DFT results

crystal, space group, system, theory, remark, result
amorphous-phase InGaZnO₄, -, "Zn atom (neighbours O at 1.93, 1.96 and 1.98 Å; H at 1.80 Å; nearest metal Zn at 2.71 Å; 1.8 Å from the defect) at an O vacancy holding one H (charge +1; as H on metal; the missing O was bonded to 1 In, 1 Ga and 2 Zn; nearest metals Zn at 2.1 Å, Ga at 2.1 Å, In at 2.1 Å, Zn at 2.3 Å and Zn at 3.3 Å)", DFT-r2SCAN, such values missed their lab check; a learned potential made the glass, nuclear quadrupole coupling constant C_Q of ⁶⁷Zn 23.1 MHz; quadrupolar asymmetry 0.32
C, "Fd-3m, #227", "interstitial N (Nᵢ), charge +1, C2 but nearly C2v symmetry", HSE06 at r2SCAN's lattice, -, length of the shortest N–C bond at the defect center 1.254 Å
the reaction (Cp)* → cyclo[CCHCHCHCH]* + H* on Al-terminated θ-CuAl2(001), -, -, harmonic transition-state theory on optB88-vdW//rev-vdW-DF2, the same calculation in rev-vdW-DF2 missed its lab check on barriers; a much lower path may exist, log10 of the rate constant of the forward reaction in s⁻¹ at 200 °C -0.6; log10 of the rate constant of the forward reaction in s⁻¹ at 300 °C 1.6; log10 of the rate constant of the forward reaction in s⁻¹ at 400 °C 3.1; log10 of the backward rate constant in site⁻¹ s⁻¹ at 300 °C and unit coverages 0.7
α-cristobalite SiO₂(101) slab with single (Q3) silanols at a coverage of 4.9 nm⁻², -, "C atom (in C6H15HfO3; bonded to 3 H and C; one of 3 alike) of the adsorbed product of the step O-H* + Hf(OEt)4 → O-Hf(OEt)3* + EtOH, surface coverage 0.61 nm⁻²", PBEsol ΔSCF on r2SCAN+rVV10 geometries, "its lab check passed, but had no case like this; the product may have lower forms", C 1s core-electron binding energy (CEBE) from the adsorbate-free substrate's vacuum level on a scale anchored to one measured line 289.99 eV